PBEsol on HSE06 geometries gives a Ru interstitial defect in α-alumina (charge +3, spin 1/2, about C1 symmetry, nucleus: Ru with 6 O at 1.93 to 2.07 Å and 1 Al at 2.26 Å, part of the defect and with the most spin) (remark: transition-metal guests' couplings missed their lab check; the orbital term is left out, and may be large) a ¹⁰¹Ru isotropic hyperfine constant of 51.4 MHz and an axial component b of the ¹⁰¹Ru hyperfine tensor (A∥ = A_iso + 2b) of 31.2 MHz.
DD-PBE0 on HSE06 geometries gives Ru on Ti's site in rutile TiO2 in P42/mnm (charge -1, spin 1/2, about D2h symmetry, nucleus: Ru with 6 O at 2.00 to 2.05 Å, part of the defect and with the most spin) (remark: transition-metal guests' couplings missed their lab check; the orbital term is left out, and may be large) a ¹⁰¹Ru isotropic hyperfine constant of 67.9 MHz and an axial component b of the ¹⁰¹Ru hyperfine tensor (A∥ = A_iso + 2b) of 32.2 MHz.